* HBr on OH/H-terminated Ge(100)-(2×1), one of each per dimer, with the OH groups all on one side of the dimer row, molecular adsorption, coverage 0.78 nm⁻²: r2SCAN+rVV10 (remark: not checked against measurements; at best metastable, as a reacted form is lower in r2SCAN+rVV10) ΔE_ads (negative means binding) -0.32 eV
* β-Si3N4(0001) with 6.0 × 10¹⁴ cm⁻² OH and 6.0 × 10¹⁴ cm⁻² NH, reaction O-H* + RuCpEt(CO)2 → O-Ru(C5H5)(CO)2* + C2H6 (RuCpEt(CO)2 = dicarbonyl(cyclopentadienyl)(ethyl)ruthenium), 1.50 nm² supercell: HSE06-D3(BJ)//r2SCAN+rVV10 (remark: r2SCAN+rVV10 missed its lab check on barriers; the slab has a lower form) ΔE‡ (from the adsorbed state) 1.35 eV, ETS − E(separated reactants) 0.64 eV
* InGaZnO4 (amorphous, bare surface), Cl atom (bonded to Ti, and to Zn of the surface) of intact adsorbed TiCl4, at a coverage of 0.86/nm²: HSE06 ΔSCF on r2SCAN+rVV10 geometries (remark: its lab check passed, but had no case like this; one small patch, and a learned potential made the glass) Cl 2p3/2 XPS binding energy referred to the vacuum level of the surface before adsorption and calibrated to a single measured peak 204.79 eV
* interstitial O2 molecule in a-InGaZnO of composition In:Ga:Zn = 2:1:1, void-adjacent site, q = 0 geometry: triplet O2, d(O–In) = 2.43 Å, no metal bond on the second O, EF = E_CBM, referenced to gas-phase O2: r2SCAN (remark: a learned potential made the glass; not checked against measurements, and a related check on crystals missed; without dispersion; one site in one model) defect formation energy, q = 0 0.80 eV, defect formation energy, q = -1 0.19 eV, defect formation energy, q = -2 0.02 eV
* ScNiSn [P-62m], cell and coordinates from the r²SCAN meta-GGA: LAK ballistic conductance per unit area across the (0001) plane 0.524 ×10¹⁵ S/m², ballistic conductance per unit area across the (10-10) plane 0.0794 ×10¹⁵ S/m², ballistic conductance per unit area across the (11-20) plane 0.0770 ×10¹⁵ S/m², ballistic conductance per unit area across the (10-11) plane 0.456 ×10¹⁵ S/m²
* porous organosilicate glass (SiCOH) with two methyl groups to three Si (modelled as Si27C18O45H54), one HCl molecule, at one cell's bottleneck, centred 3.03 Å from the nearest atom of the undisturbed glass, closest contact H to H 2.36 Å: r2SCAN+rVV10 (remark: the glass is a bond-switching model; the gas only turns or shifts at the saddle; the top is approximate, as no saddle converged) jump length across the barrier 0.4 Å, largest shift in position of a glass atom from before to after the hop 0.2 Å, single-jump Ea from the less stable side (coarser settings) 0.09 eV, barrier height of that single hop above the lower of its two minima, at coarser numerical settings 0.10 eV
* Rh(CH2CHCH2)3 adsorbed on CH2CHCH2-precovered Rh(111) with 1.9 CH2CHCH2 per nm², surface cell area 1.57 nm²: r2SCAN+rVV10//rev-vdW-DF2 (remark: the same calculation in rev-vdW-DF2 missed its lab check on clean surfaces; the slab's lower magnetic state isn't used) binding energy to the surface (negative if bound) -1.41 eV
* RhI3⁻ + I dissociation channel of electron attachment to an isolated RhI4 molecule: CCSD(T)//ωB97X-D3(BJ) (remark: not checked against measurements; a large triples correction; a ground state's spin is unsure) thermochemical threshold Eth(0 K) -2.32 eV
* diamond cubic Si, Sc interstitial, charge 0, spin 3/2, about Td symmetry, nucleus: Si with 4 Si at 2.34 to 2.35 Å, 4.54 Å from the atom with the most spin, mean of 12 alike: HSE06 (remark: the ground state is unsure; sensitive to the k-mesh; the isotropic part lacks core polarization) eigenvalue of A(²⁹Si) closest to zero -7.98 MHz, middle principal silicon-29 HFC value by magnitude -8.01 MHz, ²⁹Si HF tensor principal value Aii (largest in magnitude) -8.13 MHz
* Pd2Si [P-62m], (10-11) facet, outer planes as cut: PdSi/Si/Pd/Pd at depths of 0.0/0.5/0.7/1.2 Å: r2SCAN+rVV10//rev-vdW-DF2 (remark: not checked against measurements) surface energy σ (at mid-range chemical potentials) 1.94 J/m^2
* one Ga atom on a defect-free, freestanding hexagonal SiO2 bilayer, adatom at its binding site: r2SCAN+rVV10 Bader partial charge of gallium 0.17 e, site-projected moment of Ga (Hirshfeld scheme) 0.62 Bohr magnetons, total magnetic moment 1 Bohr magnetons, d_min(Ga–O) 2.89 Å, d_min(Ga–Si) 3.48 Å
* gas-phase electron–MoO2I2 collision process yielding the MoO2I⁺ fragment ion, a neutral I atom and 2 free electrons: ωB97M-V//ωB97X-D3(BJ) (remark: not checked against measurements) thermochemical threshold Eth(0 K) 11.78 eV
* an isolated pair of neutral Sr and Tc atoms, lowest electronic state found, the interaction energy over the bare nuclei's repulsion: scalar-relativistic r2SCAN (remark: not checked against measurements; r2SCAN's free Tc atom has a configuration that isn't the lowest in CCSD(T)) screening function at an interatomic distance of 1.6 Å 0.000731, screening function at an interatomic distance of 1.8 Å 0.000258, screening function at an interatomic distance of 2 Å 5.12e-05, screening function at an interatomic distance of 2.2 Å -5.07e-05, screening function at an interatomic distance of 2.4 Å -0.000104
* 2-atom Ir cluster on bare Si0.5Ge0.5(100), with buckled dimers (p(2×2)), lowest energy found, reactions with the surface allowed: r2SCAN+rVV10 (remark: this method missed its lab check; may include a change of the surface itself; an atom lies within the surface; it reacts with the surface, and a lower structure may well be missing) E/atom above the bulk metal 0.76 eV, Eb/n relative to isolated gas-phase atoms (positive = bound) 6.81 eV
* NO on Ir(111): rev-vdW-DF2 (remark: this method missed its lab check) binding energy to the surface (negative if bound) -2.24 eV, formation energy relative to NH3(g), H2O(g) and H2(g) 1.98 eV
* gas-phase DEA reaction HfF4(AsH3) + e⁻ → HfF3(AsH3) + F⁻: r2SCAN-D4//ωB97X-D3(BJ) (remark: not checked against measurements) thermochemical threshold Eth(0 K) 3.64 eV
* Mo [Im-3m], isolated 0.89 nm thick (110) slab, 4-layer slab: PBEsol on rescaled r2SCAN geometries (remark: not checked against measurements) energy per atom relative to the bulk crystal at 0 K 0.680 eV/atom, excess energy per unit nominal surface area at 0 K 3.15 J/m^2
* gaseous nPrOH, name: 1-propanol: ωB97X-D3(BJ) shortest C–H bond distance 1.091 Å, largest bond distance r(C–H) 1.100 Å, shortest carbon–carbon bond length 1.518 Å, length of the longest carbon–carbon bond 1.526 Å, C-O bond distance 1.425 Å, O-H bond distance 0.960 Å
* the reaction PtCl(CO)* → Pt(CO)* + Cl* on Si-terminated PtSi(011) (axes b < a < c): harmonic transition-state theory on optB88-vdW//rev-vdW-DF2 (remark: the same calculation in rev-vdW-DF2 missed its lab check on barriers) log10 of the forward rate coefficient in s⁻¹ at 200 °C 11.8, log10 of the forward rate coefficient in s⁻¹ at 300 °C 11.9, log10 of the forward rate coefficient in s⁻¹ at 400 °C 11.9, log10(k_rev/s⁻¹) at 300 °C, per site at unit coverages 5.4
* amorphous 1:1:2 indium-gallium-zinc oxide, In atom (neighbours O at 2.03, 2.05, 2.06, 2.17 and 2.37 Å; nearest metal Zn at 3.23 Å; 3.92 Å from the defect) at an O vacancy (charge +1; the missing O was bonded to 1 In, 1 Ga and 2 Zn; nearest metals Zn at 2.2 Å, Ga at 2.3 Å, In at 2.5 Å, Zn at 2.7 Å and Zn at 2.9 Å): LAK on r2SCAN geometries (remark: a learned potential made the glass; this form is never the stable one in HSE06) integrated s spin density within the atom's PAW sphere 0.002 electrons, p-projected spin density integrated over the atomic PAW sphere -0.001 electrons, spin-up minus spin-down d occupation in the atom's PAW sphere 0.001 electrons
* Lu-doped, O-deficient tetragonal ZrO2 (P42/nmc) with Lu on 6.25% of cation sites and compensating vacancies on 1.56% of O sites, in-plane lattice fixed to the polar phase's (001) plane at 0% biaxial strain, most stable orientation of this phase, one Zr30Lu2O63 special quasirandom structure: r2SCAN (remark: not checked against measurements) average high-frequency dielectric constant ε∞ 4.98
* shorted MIM capacitor with a wurtzite AlN(0001) layer and SrIrO3(001) electrodes (IrO2 termination), 8 cation planes thick, cubic perovskite SrIrO3 strained to fit the film, single domain, at the interface that the polarization points away from: r2SCAN+rVV10 (remark: not checked against measurements; an electrode reconstructed; an interface reacted) d_int (last cation plane of the film to first plane of the electrode) 2.23 Å, Δz_buckling (first electrode layer) 2.99 Å, Bader charge per unit area of the electrode half nearer the interface -3.51 e/nm², mean Bader charge q_Bader of the film's outermost N -1.59 e, height of the film's outermost N atom relative to its last cation plane 2.90 Å
* amorphous SiBCN with 8% H (modelled as Si28B24N54C8H10), reaction Si-N + H2O → Si-OH + H-N of one molecule with one Si-N bond, at one 1.86 Å bond picked for a low transition state, with the attacked Si bonded to 3 N and 1 C, and the leaving N to 3 Si at angles of 107° and 119° to the bond: r2SCAN+rVV10 (remark: this method missed its lab check on reaction energies; the glass is a bond-switching model; this glass's gap and easiest reactions may be those of defects) Gibbs free energy of reaction at 25 °C with each gas at 1 bar -1.27 eV, Gibbs free energy of reaction at 400 °C with each gas at 1 bar -0.63 eV, Gibbs free energy of reaction at 900 °C with each gas at 1 bar 0.18 eV
* a single Cu adatom on Ta(110) under 1.5% of biaxial tension: PBEsol (remark: not checked against measurements) ΔE_hop, easy direction 0.351 eV